DFT results

Task: estimate the r2SCAN with spin–orbit coupling result for Li<sub>2</sub>TeCl<sub>6</sub> (P-31m).
Answer: spin-orbit-induced spin splitting in the valence band 0.00 meV, k-linear spin-splitting coefficient of the valence band 0.00 eV Å, conduction-band split-off energy 0.66 eV, spin-splitting energy ΔE (CB) 0.00 meV and conduction-band spin-splitting coefficient α 0.00 eV Å

Task: estimate the r2SCAN with spin–orbit coupling result for C<sub>4</sub>H<sub>3</sub>KO<sub>4</sub> (Pbcm).
Answer: spin-orbit-induced spin splitting in the valence band 0.00 meV, k-linear spin-splitting coefficient of the valence band 0.00 eV Å, spin-splitting energy ΔE (CB) 0.00 meV and conduction-band spin-splitting coefficient α 0.00 eV Å